Simulation summary

Task: estimate the DFT-r2SCAN result for a neutral Te antisite on the Sb site in SbTe5 (P2/m, No. 10) (48-atom cell).
Answer: density of states within about 0.4 eV of the Fermi energy 0.359 states/eV per atom

Q: What does DFT-PBEsol give for Hf incorporated on the Pu sublattice in CPuRu3 (Pm-3m, No. 221) (25% Hf) (remark: doubtful)?
A: The density of states within about 0.4 eV of the Fermi energy is 1.383 states/eV per atom, the net μ_spin per cell is 11.71 μ_B and the max. atomic spin moment m_s is 4.240 μ_B.

Q: What does DFT-r2SCAN give for Cu incorporated on the Fe sublattice (next to 4 Fe, 4 Ni and 4 Pt) in CoFe3Ni2Pt2 (Pmmm, No. 47) (1 in 12)?
A: The density of states within about 0.4 eV of the Fermi energy is 0.554 states/eV per atom, the spin polarization near the Fermi level is -54.55 %, the net μ_spin per cell is 50.42 μ_B and the max. atomic spin moment m_s is 3.241 μ_B.

Task: estimate the DFT-r2SCAN result for Zr incorporated on the La sublattice in LaPd (Pnma, No. 62) (6.25% Zr).
Answer: density of states within about 0.4 eV of the Fermi energy 0.719 states/eV per atom